Calculated properties

* ordered CuIn₀.₅Ga₀.₅Te₂ (I-4, No. 82), ε_biax = +1.5% in the (110) plane: r²SCAN ΔE vs. the undeformed cell 3.950 meV atom⁻¹, average of the two in-plane principal stresses (tension taken as positive) 1.445 GPa
* InCd₂KSe₄ (I-42m, No. 121), ε_biax = +1% in the (001) plane: MACE-MPA-0 (machine-learned potential) (remark: doubtful: it relaxed to a cell whose proportions differ from the given one's by over 8%) ΔE vs. the undeformed cell 0.221 meV atom⁻¹, average of the two in-plane principal stresses (tension taken as positive) 0.107 GPa
* Ba2ScBiO6 (R-3), -1% biaxial strain in the (0001) plane: SevenNet-0 (machine-learned potential) (remark: doubtful) ΔE vs. the undeformed cell 2.173 meV atom⁻¹, average of the two in-plane principal stresses (tension taken as positive) -2.306 GPa
* AlGaCaSe₂S₂ (P2₁, No. 4), ε_biax = +0.8% in the (010) plane: r2SCAN+D3(BJ)-ATM ΔE vs. the undeformed cell 1.135 meV atom⁻¹, average of the two in-plane principal stresses (tension taken as positive) 0.926 GPa
* Al₃AsSb₂ (I-4m2, No. 119), uniaxial strain ε = -1.5% along [001]: GGA-PBEsol ΔE vs. the undeformed cell 1.080 meV atom⁻¹, uniaxial stress (tension positive) -0.817 GPa
* ZnSnP2 (P-4m2), +2% biaxial strain in the (001) plane: MACE-MPA-0 (machine-learned potential) ΔE vs. the undeformed cell 5.731 meV atom⁻¹, average of the two in-plane principal stresses (tension taken as positive) 1.925 GPa
* ordered Ge₀.₆₂₅Si₀.₃₇₅ (Cm, No. 8), ε_biax = -2% in the (010) plane: GFN1-xTB (tight binding) ΔE vs. the undeformed cell 8.495 meV atom⁻¹, average of the two in-plane principal stresses (tension taken as positive) -2.884 GPa
* Ba₃V₂O₈ (barium orthovanadate) (R-3m, No. 166), ε_biax = -1.5% in the (0001) plane: r2SCAN+SOC ΔE vs. the undeformed cell 2.966 meV atom⁻¹, average of the two in-plane principal stresses (tension taken as positive) -2.042 GPa
* TiPbF₆ (Fm-3m, No. 225), uniaxial strain ε = +1.5% along [001]: MACE-MPA-0+D3(BJ) (machine-learned potential) ΔE vs. the undeformed cell 1.641 meV atom⁻¹, uniaxial stress (tension positive) 1.614 GPa
* SnScIO₆ (P312, No. 149), (0001) plane strained biaxially by +2.4%, remaining dimensions unchanged: PET-OMat-S (machine-learned potential) ΔE vs. the undeformed cell 13.82 meV atom⁻¹, average of the two in-plane principal stresses (tension taken as positive) 6.008 GPa
* AlB₅P₅As (Pm, No. 6), uniaxial strain ε = -1% along [010]: HISS ΔE vs. the undeformed cell 1.373 meV atom⁻¹, uniaxial stress (tension positive) -3.383 GPa
* InTi₃ (I4/mmm, No. 139), uniaxial strain ε = +1% along [001]: MACE-MPA-0 (machine-learned potential) ΔE vs. the undeformed cell 0.525 meV atom⁻¹, uniaxial stress (tension positive) 0.948 GPa
* ordered MgAl₀.₅Ga₁.₅O₄ (R-3m, No. 166), +1.5% shear, axes [11-20] and [1-100]: PBEsol+D3 ΔE vs. the undeformed cell 0.658 meV atom⁻¹, shear stress τ 1.388 GPa
* Ga₂AgNaTe₄ (I-4, No. 82), ε_biax = -0.75% in the (001) plane: WC ΔE vs. the undeformed cell 0.334 meV atom⁻¹, average of the two in-plane principal stresses (tension taken as positive) -0.223 GPa
* ordered Mg₀.₆Zn₀.₄O (C2/m, No. 12), ε_biax = +1.5% in the (010) plane: MACE-MPA-0 (machine-learned potential) ΔE vs. the undeformed cell 4.439 meV atom⁻¹, average of the two in-plane principal stresses (tension taken as positive) 4.720 GPa
* wurtzite-kesterite ZnAg₂SiS₄, ε_biax = -1.5% in the (010) plane: DFT-LDA ΔE vs. the undeformed cell 3.114 meV atom⁻¹, average of the two in-plane principal stresses (tension taken as positive) -1.691 GPa